{"formula": "Ba2NiP", "sg": "R3m", "xc": "PBEsol", "ΔEf [eV/atom]": -0.68}
{"formula": "MnTlLi2Br6", "sg": "P-1, #2", "xc": "r2SCAN", "ΔEf [eV/atom]": -1.37}
{"formula": "AgAu2Mg2", "sg": "P4/mbm, #127", "xc": "r2SCAN+SOC", "remark": "doubtful: it includes the strain energy of another functional's geometry", "ΔEf [eV/atom]": -0.43}
{"formula": "WRu2Zn", "sg": "P4/mmm", "xc": "HSE06", "remark": "doubtful: it includes the strain energy of another functional's geometry", "ΔEf [eV/atom]": -0.18}
{"formula": "Sc3Sb2Te", "sg": "C2/m, #12", "xc": "r2SCAN+SOC", "ΔEf [eV/atom]": -1.23}
{"formula": "Pd4PtIrGe8", "sg": "P-1, #2", "xc": "r2SCAN", "ΔEf [eV/atom]": -0.31}
{"formula": "VNbRb2O2I8", "sg": "P-1, #2", "xc": "LDA", "remark": "doubtful: it includes the strain energy of another functional's geometry", "ΔEf [eV/atom]": -1.60}
{"formula": "Sc4HfAl2", "sg": "R-3m", "xc": "LDA", "remark": "doubtful: it includes the strain energy of another functional's geometry", "ΔEf [eV/atom]": -0.21}
{"formula": "In2AgMnSe3S", "sg": "Cm, #8", "xc": "PBEsol", "ΔEf [eV/atom]": -0.33}
{"formula": "MgY3Ir2", "sg": "P4/mmm", "xc": "PET-MAD-S 1.6 (machine-learned potential)", "ΔEf [eV/atom]": -0.68}
{"formula": "WPd12Sn3", "sg": "P4/mmm", "xc": "r2SCAN", "ΔEf [eV/atom]": -0.36}
{"formula": "Cr3Ti3HfN7", "sg": "R3m, #160", "xc": "PET-OMat-S (machine-learned potential)", "ΔEf [eV/atom]": -1.20}
{"formula": "NbCuCs2S4", "sg": "Fddd, #70", "xc": "PET-OMat-S (machine-learned potential)", "ΔEf [eV/atom]": -1.12}
{"formula": "Cd8Mg2SeSTe8", "sg": "P1", "xc": "HSE06", "ΔEf [eV/atom]": -0.71}
{"formula": "GaInO2", "sg": "R-3m, #166", "xc": "MACE-MPA-0+D3(BJ) (machine-learned potential)", "ΔEf [eV/atom]": -1.59}
{"formula": "Sr2O5I", "sg": "C2", "xc": "r2SCAN", "remark": "doubtful", "ΔEf [eV/atom]": -1.88}
{"formula": "Al3CuAg", "sg": "I4mm, #107", "xc": "PET-OMat-S (machine-learned potential)", "ΔEf [eV/atom]": -0.08}
{"formula": "TaWSe4", "sg": "Pmma", "xc": "r2SCAN+rVV10", "ΔEf [eV/atom]": -0.76}
{"formula": "Pd6NiAl2", "sg": "Fmmm", "xc": "HSE06", "remark": "doubtful: it includes the strain energy of another functional's geometry", "ΔEf [eV/atom]": -0.69}
{"formula": "Ti2KCsO12I2", "sg": "C2, #5", "xc": "SevenNet-l3i5 (machine-learned potential)", "ΔEf [eV/atom]": -1.56}
{"formula": "Rb2TeBrCl3I2", "sg": "Cm, #8", "xc": "AM05", "remark": "doubtful: it includes the strain energy of another functional's geometry", "ΔEf [eV/atom]": -1.09}
{"formula": "BiCaO3", "sg": "P21/c, #14", "xc": "r2SCAN", "ΔEf [eV/atom]": -2.00}
{"formula": "PtMo5Nb6", "sg": "Immm, #71", "xc": "PBEsol", "ΔEf [eV/atom]": -0.21}
{"formula": "Pb4CaTe4Se", "sg": "I4/m, #87", "xc": "r2SCAN", "ΔEf [eV/atom]": -0.82}
{"formula": "Ni2B", "sg": "Fm-3m, #225", "xc": "OFR2", "remark": "doubtful: it includes the strain energy of another functional's geometry", "ΔEf [eV/atom]": -0.29, "experiment": "Ni2B (tetragonal, I4/mcm): formation enthalpy = -63.8 kJ/mol (298 K)"}
{"formula": "Mn4WNb5", "sg": "P4/mmm, #123", "xc": "r2SCAN", "remark": "doubtful: the reference from which the result counts may be unsound", "ΔEf [eV/atom]": 0.03}
{"formula": "Y3As2PO12", "sg": "C222", "xc": "HSE06", "ΔEf [eV/atom]": -2.60}
{"formula": "MgZn3Ge2Si2O12", "sg": "P1", "xc": "vdW-DF-C09", "remark": "doubtful: it includes the strain energy of another functional's geometry", "ΔEf [eV/atom]": -2.24}
{"formula": "Zr3RhCo2Ga3", "sg": "P-62m", "xc": "PBEsol", "ΔEf [eV/atom]": -0.69}
{"formula": "Hf6Co4Si3Ge3", "sg": "Amm2", "xc": "SOGGA", "ΔEf [eV/atom]": -0.87}
{"formula": "GdSeO3Cl", "sg": "Pnma, #62", "xc": "HSE06", "remark": "doubtful: it includes the strain energy of another functional's geometry", "ΔEf [eV/atom]": -2.07}
{"formula": "Ir3Ru2NiBa3Sb2As4", "sg": "P1, #1", "xc": "PET-OMat-S (machine-learned potential)", "ΔEf [eV/atom]": -0.58}